DFT results

Ca8MgAu2 (space group C2/m) by r2SCAN meta-GGA -> 450 nm reflectance 63 %, 550 nm reflectance 70 %, 633 nm reflectance 70 %, 650 nm reflectance 71 %
La4YSe5 (space group I4/m) by r²SCAN+rVV10 -> 450 nm reflectance 15 %, 550 nm reflectance 28 %, 633 nm reflectance 44 %, 650 nm reflectance 51 %